Calculated properties

HISS gives TiMo2Al9 [Fmmm] a computed energy band gap of 0.00 eV.